Simulation summary

phonons at Γ and the response to a field (r2SCAN+rVV10) gives Nb2Te9 [P-1] (temperature: 300, bands: hse06, carriers: holes, doping: 19) a relative permittivity ε_r (static, AMSET input) of 17.7 and an effective polar-optical-phonon (POP) energy of 9 meV. phonons at Γ and the response to a field (r2SCAN) predicts that chalcopyrite CuGaS2 [I-42d] has a relative permittivity ε_r (static, AMSET input) of 9.7 and an effective polar-optical-phonon (POP) energy of 41 meV. phonons at Γ and the response to a field (r2SCAN) predicts that F6K4Zn [R-3c] has a relative permittivity ε_r (static, AMSET input) of 6.2 and an effective polar-optical-phonon (POP) energy of 39 meV. phonons at Γ and the response to a field (r2SCAN) gives CuGa3P2Se2 [P-4m2] a relative permittivity ε_r (static, AMSET input) of 11.6 and an effective polar-optical-phonon (POP) energy of 37 meV. phonons at Γ and the response to a field (r2SCAN+rVV10) gives Be2CuGaTe4 [I-4] (temperature: 300, bands: hse06, carriers: holes, doping: 19) a relative permittivity ε_r (static, AMSET input) of 10.3 and an effective polar-optical-phonon (POP) energy of 31 meV. phonons at Γ and the response to a field (r2SCAN+rVV10) gives BeCuGaSe3 [I-42d] (temperature: 600, bands: hse06, carriers: electrons, doping: 19) a relative permittivity ε_r (static, AMSET input) of 9.8 and an effective polar-optical-phonon (POP) energy of 38 meV. phonons at Γ and the response to a field (r2SCAN) predicts that Ga4GeSb2Se [I-4] (temperature: 600, bands: hse06, carriers: electrons, doping: 19) has a relative permittivity ε_r (static, AMSET input) of 16.9 and an effective polar-optical-phonon (POP) energy of 25 meV. phonons at Γ and the response to a field (r2SCAN) gives As3CsO12Sn2 [R-3] (temperature: 900, bands: hse06, carriers: holes, doping: 19) a relative permittivity ε_r (static, AMSET input) of 7.6 and an effective polar-optical-phonon (POP) energy of 52 meV. phonons at Γ and the response to a field (r2SCAN) gives AgInMg2S4 [Cm] a relative permittivity ε_r (static, AMSET input) of 8.2 and an effective polar-optical-phonon (POP) energy of 33 meV. phonons at Γ and the response to a field (r2SCAN) predicts that As4BeCdSi2 [I-4] (temperature: 600, bands: hse06, carriers: holes, doping: 19) has a relative permittivity ε_r (static, AMSET input) of 12.3 and an effective polar-optical-phonon (POP) energy of 39 meV. phonons at Γ and the response to a field (r2SCAN) gives O4RhTa [I41md] a relative permittivity ε_r (static, AMSET input) of 25.3 and an effective polar-optical-phonon (POP) energy of 51 meV. phonons at Γ and the response to a field (r2SCAN) predicts that CeO4Sr2 [Pbam] has a relative permittivity ε_r (static, AMSET input) of 15.2 and an effective polar-optical-phonon (POP) energy of 59 meV. phonons at Γ and the response to a field (r2SCAN+rVV10) predicts that Te2O5 [P21] has a relative permittivity ε_r (static, AMSET input) of 14.3 and an effective polar-optical-phonon (POP) energy of 58 meV. phonons at Γ and the response to a field (r2SCAN+rVV10) gives Mg3CdO4 [Pmn21] a relative permittivity ε_r (static, AMSET input) of 6.5 and an effective polar-optical-phonon (POP) energy of 74 meV. phonons at Γ and the response to a field (r2SCAN+rVV10) predicts that Ag2S3Si [P21/c] has a relative permittivity ε_r (static, AMSET input) of 10.3 and an effective polar-optical-phonon (POP) energy of 15 meV. phonons at Γ and the response to a field (r2SCAN) predicts that half-Heusler PdSnTi has a relative permittivity ε_r (static, AMSET input) of 27.3 and an effective polar-optical-phonon (POP) energy of 30 meV. phonons at Γ and the response to a field (r2SCAN+rVV10) predicts that As4Rb2SiZn3 [C222] has a relative permittivity ε_r (static, AMSET input) of 14.2 and an effective polar-optical-phonon (POP) energy of 18 meV. phonons at Γ and the response to a field (r2SCAN) predicts that Cu2ZnSiSe3S [Cm] has a relative permittivity ε_r (static, AMSET input) of 10.3 and an effective polar-optical-phonon (POP) energy of 30 meV. phonons at Γ and the response to a field (r2SCAN) gives Na2UTeO7 [Ama2] a relative permittivity ε_r (static, AMSET input) of 12.8 and an effective polar-optical-phonon (POP) energy of 53 meV. phonons at Γ and the response to a field (r2SCAN) gives Cu3Mg2O6Sb [R-3c] a relative permittivity ε_r (static, AMSET input) of 7.8 and an effective polar-optical-phonon (POP) energy of 74 meV. phonons at Γ and the response to a field (r2SCAN+rVV10) gives Al2BiSb [I-42d] a relative permittivity ε_r (static, AMSET input) of 13.4 and an effective polar-optical-phonon (POP) energy of 36 meV. phonons at Γ and the response to a field (r2SCAN) predicts that KSn [I41/acd] has a relative permittivity ε_r (static, AMSET input) of 13.2 and an effective polar-optical-phonon (POP) energy of 13 meV.